Computed values

With DFT-r2SCAN, we obtain for Th3CTe (Cmcm) a formation energy per atom of -0.72 eV atom⁻¹.

With DFT-r2SCAN, we obtain for orthorhombic C2CoTh (Amm2) a formation energy per atom of -0.33 eV atom⁻¹.

With DFT-r2SCAN, we obtain for Cs4K2(O2)3 (Amm2) a formation energy per atom of -1.12 eV atom⁻¹.

Calculations on hexagonal CaZn3 (P63/mmc) with DFT-r2SCAN yield a formation energy per atom of -0.20 eV atom⁻¹.

Calculations on hexagonal AuBiCa (P-62m) with DFT-r2SCAN yield a formation energy per atom of -0.69 eV atom⁻¹.

Calculations on cubic Cs3I4K (Pm-3m) with r²SCAN+rVV10 yield a formation energy per atom of -1.72 eV atom⁻¹.

Calculations on rhombohedral Bi2PbPt3 (R-3m) with r²SCAN+rVV10 yield a formation energy per atom of 0.04 eV atom⁻¹.

With DFT-r2SCAN, we obtain for monoclinic Br2FKSn (P21) a formation energy per atom of -1.73 eV atom⁻¹.